{"formula": "Bi₅As₄Se", "sg": "#71", "xc": "PET-OMat-S (machine-learned potential)", "wavenumber of the lowest-lying optical phonon at the Brillouin zone centre (negative if imaginary) [cm⁻¹]": -90.61}
{"formula": "intermetallic Zr₆HgZn", "sg": "#200", "xc": "PET-OMat-S (machine-learned potential)", "wavenumber of the lowest-lying optical phonon at the Brillouin zone centre (negative if imaginary) [cm⁻¹]": 94.67}
{"formula": "intermetallic Fe₃Ni₄", "sg": "#146", "xc": "EAM (force field)", "wavenumber of the lowest-lying optical phonon at the Brillouin zone centre (negative if imaginary) [cm⁻¹]": 151.8}
{"formula": "Y3Sc3AsSe5", "sg": "Cm", "xc": "PET-MAD-S 1.6 (machine-learned potential)", "wavenumber of the lowest-lying optical phonon at the Brillouin zone centre (negative if imaginary) [cm⁻¹]": 72.92}
{"formula": "In₅BAlN₇", "sg": "#160", "xc": "PET-OMAD-S (machine-learned potential)", "wavenumber of the lowest-lying optical phonon at the Brillouin zone centre (negative if imaginary) [cm⁻¹]": -587.2}
{"formula": "Ni₂Nb₂Si₃Ge", "sg": "#99", "xc": "HSE", "wavenumber of the lowest-lying optical phonon at the Brillouin zone centre (negative if imaginary) [cm⁻¹]": 31.39}
{"formula": "intermetallic CrCu₅", "sg": "#123", "xc": "MACE-MPA-0 (machine-learned potential)", "remark": "not the ground state", "wavenumber of the lowest-lying optical phonon at the Brillouin zone centre (negative if imaginary) [cm⁻¹]": 78.50}
{"formula": "EuAgTeF", "sg": "#129", "xc": "GGA-PBEsol", "wavenumber of the lowest-lying optical phonon at the Brillouin zone centre (negative if imaginary) [cm⁻¹]": 52.91}
{"formula": "CSi₇", "sg": "#115", "xc": "GGA-PBEsol", "wavenumber of the lowest-lying optical phonon at the Brillouin zone centre (negative if imaginary) [cm⁻¹]": 103.5}
{"formula": "intermetallic Ti₃Fe₂Pd", "sg": "#123", "xc": "MACE-MPA-0 (machine-learned potential)", "wavenumber of the lowest-lying optical phonon at the Brillouin zone centre (negative if imaginary) [cm⁻¹]": 76.48}
{"formula": "intermetallic AuAg₂InSn₄", "sg": "#164", "xc": "GGA-PBEsol", "wavenumber of the lowest-lying optical phonon at the Brillouin zone centre (negative if imaginary) [cm⁻¹]": 36.68}
{"formula": "C₂F₆Hg₂O₆S₂", "sg": "#2", "case": "pressure: 6 GPa", "xc": "SevenNet-0+D3(BJ) (machine-learned potential)", "wavenumber of the lowest-lying optical phonon at the Brillouin zone centre (negative if imaginary) [cm⁻¹]": 34.16}
{"formula": "ScSeCl", "sg": "#59", "xc": "rev-vdW-DF2", "wavenumber of the lowest-lying optical phonon at the Brillouin zone centre (negative if imaginary) [cm⁻¹]": 83.79, "optical absorption threshold at 10 per micron [eV]": 2.282, "optical reflectance for 589 nm light [%]": 29.08, "n at 589 nm": 3.318, "589 nm extinction coefficient": 0.262, "n at 193 nm": 1.467}
{"formula": "Sn₂SSe", "case": "nanosheet", "xc": "GGA-PBEsol", "wavenumber of the lowest-lying optical phonon at the Brillouin zone centre (negative if imaginary) [cm⁻¹]": 46.43}
{"formula": "TaNbAs2", "sg": "Imm2", "case": "+1.2% biaxial strain in the (001) plane", "xc": "GGA-PBEsol", "wavenumber of the lowest-lying optical phonon at the Brillouin zone centre (negative if imaginary) [cm⁻¹]": 131.7}
{"formula": "BeCd₃SeTe₃", "sg": "#38", "xc": "PET-MAD-S 1.6 (machine-learned potential)", "wavenumber of the lowest-lying optical phonon at the Brillouin zone centre (negative if imaginary) [cm⁻¹]": 33.78}
{"formula": "Hf₂OBr₅", "sg": "#139", "xc": "SevenNet-l3i5 (machine-learned potential)", "wavenumber of the lowest-lying optical phonon at the Brillouin zone centre (negative if imaginary) [cm⁻¹]": -63.12}
{"formula": "intermetallic Sc₂CrPd₉", "sg": "#123", "xc": "PET-OMat-S (machine-learned potential)", "wavenumber of the lowest-lying optical phonon at the Brillouin zone centre (negative if imaginary) [cm⁻¹]": 72.84}
{"formula": "MgNi2Si3", "sg": "I4/mmm", "xc": "PET-OMat-S (machine-learned potential)", "wavenumber of the lowest-lying optical phonon at the Brillouin zone centre (negative if imaginary) [cm⁻¹]": 67.57}
{"formula": "Rb₅LiSbAs", "sg": "#160", "xc": "PET-OMat-S (machine-learned potential)", "wavenumber of the lowest-lying optical phonon at the Brillouin zone centre (negative if imaginary) [cm⁻¹]": 33.15}
{"formula": "Pb₃CdSe₂Te₂", "sg": "#166", "xc": "SevenNet-0 (machine-learned potential)", "wavenumber of the lowest-lying optical phonon at the Brillouin zone centre (negative if imaginary) [cm⁻¹]": 33.54}
{"formula": "Ru", "case": "+0.8% biaxial strain parallel to (0001)", "xc": "GGA-PBEsol", "wavenumber of the lowest-lying optical phonon at the Brillouin zone centre (negative if imaginary) [cm⁻¹]": 201.9}
{"formula": "C₁₃H₉NSe", "sg": "#19", "case": "pressure: 2 GPa", "xc": "rVV10", "wavenumber of the lowest-lying optical phonon at the Brillouin zone centre (negative if imaginary) [cm⁻¹]": 28.74}
{"formula": "InMnOSe", "sg": "#129", "xc": "PET-OMat-S (machine-learned potential)", "wavenumber of the lowest-lying optical phonon at the Brillouin zone centre (negative if imaginary) [cm⁻¹]": -79.45}
{"formula": "ZrSiSe₄", "sg": "#88", "xc": "SevenNet-l3i5 (machine-learned potential)", "wavenumber of the lowest-lying optical phonon at the Brillouin zone centre (negative if imaginary) [cm⁻¹]": 52.96}
{"formula": "intermetallic MnFe₈Ni₃", "sg": "#47", "xc": "SevenNet-0 (machine-learned potential)", "wavenumber of the lowest-lying optical phonon at the Brillouin zone centre (negative if imaginary) [cm⁻¹]": 46.62}
{"formula": "cobalt lanthanum carbide (CoLa₂C₂)", "sg": "#139", "xc": "MACE-MPA-0 (machine-learned potential)", "wavenumber of the lowest-lying optical phonon at the Brillouin zone centre (negative if imaginary) [cm⁻¹]": 91.81}
{"formula": "WMo3TiC5", "sg": "Amm2", "xc": "PET-OMat-S (machine-learned potential)", "wavenumber of the lowest-lying optical phonon at the Brillouin zone centre (negative if imaginary) [cm⁻¹]": 99.41}
{"formula": "Ag8Al", "sg": "C2/m", "xc": "EAM (force field)", "wavenumber of the lowest-lying optical phonon at the Brillouin zone centre (negative if imaginary) [cm⁻¹]": 89.45}
{"formula": "intermetallic Hf₃In₅", "sg": "#47", "xc": "SevenNet-l3i5 (machine-learned potential)", "wavenumber of the lowest-lying optical phonon at the Brillouin zone centre (negative if imaginary) [cm⁻¹]": 50.82}
{"formula": "intermetallic Ta₄CoAl₃", "sg": "#8", "xc": "PET-OMat-S (machine-learned potential)", "wavenumber of the lowest-lying optical phonon at the Brillouin zone centre (negative if imaginary) [cm⁻¹]": 73.60}
{"formula": "Si", "sg": "#12", "case": "(010)-plane biaxial strain: +3.6%, cell clamped out of plane", "xc": "HSE", "wavenumber of the lowest-lying optical phonon at the Brillouin zone centre (negative if imaginary) [cm⁻¹]": 118.5}